When Rb2Ba2V3F12 (R-3m) is calculated with r²SCAN+U (remark: the magnetic order is undecided), the magnetization M is 0.16 Bohr magnetons per atom. When AlScSe3 (R3m, no. 160) is calculated with r²SCAN+rVV10, the magnetization M is 0.00 Bohr magnetons per atom.